First-principles data

formula; case; theory; remark; result
amorphous HfO2 with 6.7 OH/nm²; inhibitor layer of (dimethylamino)trimethylsilane (bound by SiMe3(NMe2) + H* → SiC3H9* + C2H7N), in-plane cell area 1.19 nm²; r²SCAN+rVV10; "this method missed its lab check on layers' densities and losses; one patch of a glass that a learned potential made; sensitive to the site"; saturation uptake per unit area, until sites run out or further molecules gain over 0.5 eV less than the first 2.5 molecules per nm²
clean Cu(111) surface; inhibitor layer of pinacolborane (bound by HBpin → BC6H12O2* + ½ H2), in-plane cell area 1.48 nm²; RPBE//r²SCAN+rVV10; r2SCAN+rVV10 missed its lab check on layers' densities and losses; saturation uptake per unit area, until sites run out or further molecules gain over 0.5 eV less than the first 2.0 molecules per nm²
clean W(110) surface; inhibitor layer of hexanethiol (bound by HexSH → C6H13S* + ½ H2), in-plane cell area 1.48 nm²; RPBE//r²SCAN+rVV10; r2SCAN+rVV10 missed its lab check on layers' densities and losses; saturation uptake per unit area, until sites run out or further molecules gain over 2.0 eV less than the first 6.1 molecules per nm²
pristine (100) surface of TiN; inhibitor layer of methoxytrimethylsilane (bound by SiMe3(OMe) → SiC4H11O* + ½ H2), in-plane cell area 1.78 nm²; rev-vdW-DF2//r²SCAN+rVV10; "r2SCAN+rVV10 missed its lab check on layers' densities and losses; its electronic state is in doubt; this layer may not form"; saturation uptake per unit area, until sites run out or further molecules gain over 0.5 eV less than the first 2.2 molecules per nm²
methylated amorphous SiO2 with 2.8 × 10¹⁴ Si-CH3/cm² and 1.4 × 10¹⁴ OH/cm² (SiOCH model); inhibitor layer of ethanol (bound by EtOH → C2H5O* + H*, opening a bond of the surface), in-plane cell area 1.45 nm²; r²SCAN+rVV10; "this method missed its lab check on layers' densities and losses; one patch of a glass that a learned potential made; sensitive to the site; the slab may have a lower form; this layer may not form"; saturation uptake per unit area, until sites run out or further molecules gain over 0.8 eV less than the first 3.4 molecules per nm²
CoSi2(111) terminating in a Si-Co-Si sandwich layer, without adsorbates; inhibitor layer of (dimethylamino)trimethylsilane (bound by SiMe3(NMe2) → SiC5H14N* + H*), in-plane cell area 1.10 nm²; rev-vdW-DF2//r²SCAN+rVV10; r2SCAN+rVV10 missed its lab check on layers' densities and losses; saturation uptake per unit area, until sites run out or further molecules gain over 0.6 eV less than the first 2.7 molecules per nm²
clean Mo(110) surface; inhibitor layer of HCOOH (bound by HCOOH → CHO2* + ½ H2), in-plane cell area 1.54 nm²; rev-vdW-DF2//r²SCAN+rVV10; "r2SCAN+rVV10 missed its lab check on layers' densities and losses; the full layer is bonded otherwise than a lone molecule"; saturation uptake per unit area, until sites run out or further molecules gain over 1.7 eV less than the first 7.2 molecules per nm²
hydroxylated monoclinic ZrO2(-111) with 4.5 bridging OH nm⁻²; inhibitor layer of trimethoxy(propyl)silane (bound by Si(nPr)(OMe)3 + H* → SiC5H13O2* + CH4O), in-plane cell area 1.33 nm²; HSE06-D3(BJ)//r²SCAN+rVV10; "r2SCAN+rVV10 missed its lab check on layers' densities and losses; sensitive to the site"; saturation uptake per unit area, until sites run out or further molecules gain over 1.0 eV less than the first 2.3 molecules per nm²
non-crystalline RuO2 skin on Ru(0001) carrying 3.8 OH groups per nm² (native oxide of ruthenium, modelled); inhibitor layer of bis(dimethylamino)dimethylsilane (bound by SiMe2(NMe2)2 + H* → SiC4H12N* + C2H7N), in-plane cell area 1.57 nm²; r²SCAN+rVV10; "this method missed its lab check on layers' densities and losses; its electronic state is in doubt; one patch of a glass that a learned potential made"; saturation uptake per unit area, until sites run out or further molecules gain over 1.3 eV less than the first 1.9 molecules per nm²
amorphous Al2O3 with 7.2 OH/nm²; inhibitor layer of imidazole (bound by imidazole → imidazole*), in-plane cell area 1.11 nm²; optB88-vdW//r²SCAN+rVV10; "r2SCAN+rVV10 missed its lab check on layers' densities and losses; one more molecule would fit; one patch of a glass that a learned potential made; the slab has a lower form"; saturation uptake per unit area, until sites run out or further molecules gain over 0.5 eV less than the first 0.9 molecules per nm²
a-Si3N4 with 4.3 NH2/nm² and 4.3 NH/nm²; inhibitor layer of 1,2,4-triazole (bound by triazole + NH2* → C2H2N3* + NH3), in-plane cell area 1.16 nm²; ωB97M-V//r²SCAN+rVV10; "r2SCAN+rVV10 missed its lab check on layers' densities and losses; one patch of a glass that a learned potential made; the slab has a lower form; this layer may not form"; saturation uptake per unit area, until sites run out or further molecules gain over 0.6 eV less than the first 4.3 molecules per nm²
amorphous MoO3, OH coverage 4.1 nm⁻² (native MoOx model); inhibitor layer of (dimethylamino)trimethylsilane (bound by SiMe3(NMe2) + H* → SiC3H9* + C2H7N), in-plane cell area 1.46 nm²; ωB97M-V//r²SCAN+rVV10; "r2SCAN+rVV10 missed its lab check on layers' densities and losses; one patch of a glass that a learned potential made"; saturation uptake per unit area, until sites run out or further molecules gain over 0.6 eV less than the first 3.4 molecules per nm²
amorphous WO3 with 4.1 OH/nm² (model of the native oxide on W); inhibitor layer of trimethoxy(propyl)silane (bound by Si(nPr)(OMe)3 + H* → SiC5H13O2* + CH4O), in-plane cell area 1.46 nm²; rev-vdW-DF2//r²SCAN+rVV10; "r2SCAN+rVV10 missed its lab check on layers' densities and losses; one patch of a glass that a learned potential made"; saturation uptake per unit area, until sites run out or further molecules gain over 1.0 eV less than the first 2.0 molecules per nm²
clean Pt(111) surface; inhibitor layer of 3-hexyne (bound by hexyne → C6H9* + ½ H2), in-plane cell area 1.67 nm²; optB88-vdW//r²SCAN+rVV10; r2SCAN+rVV10 missed its lab check on layers' densities and losses; saturation uptake per unit area, until sites run out or further molecules gain over 2.0 eV less than the first 3.0 molecules per nm²
amorphous Si2N2O surface model with NH2, OH and NH groups at respective areal densities of 1.7, 3.4 and 3.4 nm⁻²; inhibitor layer of butanethiol (bound by BuSH + NH2* → C4H9S* + NH3), in-plane cell area 1.18 nm²; HSE06-D3(BJ)//r²SCAN+rVV10; "r2SCAN+rVV10 missed its lab check on layers' densities and losses; another form might fill its gaps; one patch of a glass that a learned potential made; the slab has a lower form; this layer may not form"; saturation uptake per unit area, until sites run out or further molecules gain over 0.6 eV less than the first 1.7 molecules per nm²
clean Ru(0001) surface; inhibitor layer of trimethylamine (bound by NMe3 → C3H8N* + ½ H2), in-plane cell area 1.57 nm²; optB88-vdW//r²SCAN+rVV10; r2SCAN+rVV10 missed its lab check on layers' densities and losses; saturation uptake per unit area, until sites run out or further molecules gain over 1.1 eV less than the first 3.2 molecules per nm²
hydroxylated h-La2O3(0001) with 10.0 OH nm⁻²; inhibitor layer of aniline (bound by aniline + OH* → C6H6N* + H2O), in-plane cell area 1.20 nm²; r²SCAN+rVV10; "this method missed its lab check on layers' densities and losses; sensitive to the site; the full layer is unfavourable at 200 °C and 100 Pa; the slab has a lower form"; saturation uptake per unit area, until sites run out or further molecules gain over 0.6 eV less than the first 3.3 molecules per nm²